crystal; symmetry; system; functional; result
Pd3 Pt12 Ru1; No. 123; copper-for-platinum substitution (site 3 of 5), on 1 of 24 sublattice sites; r²SCAN; N(E) within ~0.4 eV of E_F 1.362 states/eV per atom
Ag6 Al1; No. 148; -; WC; N(E) within ~0.4 eV of E_F 0.288 states/eV per atom
Ir2 Si2 Y1; No. 129; zinc-for-silicon substitution (5-fold site), with 12.5% zinc; r²SCAN; N(E) within ~0.4 eV of E_F 0.437 states/eV per atom
Nb2C; Pnma; B substituting for C, 1 in 8; v2-sregTM; N(E) within ~0.4 eV of E_F 0.573 states/eV per atom
N8 Ti1 Zr7; No. 123; -; r²SCAN; N(E) within ~0.4 eV of E_F 0.337 states/eV per atom
Mo5 W11; No. 6; neutral missing molybdenum atom (site 3 of 4), calculated in a cell of 32 atoms; r2SCAN+D3(BJ)-ATM; N(E) within ~0.4 eV of E_F 0.469 states/eV per atom
Ba1 O3 Sc1; No. 221; -; HSE06; N(E) within ~0.4 eV of E_F 0.799 states/eV per atom
Ni5 Pd2; No. 166; cobalt-for-nickel substitution (site 1 of 3), with 20% cobalt; PBEsol; "N(E) within ~0.4 eV of E_F 1.352 states/eV per atom; spin polarization near E_F -63.34 %; total spin magnetic moment of the cell 4.938 μ_B; maximum spin magnetic moment on a single atom 1.859 μ_B"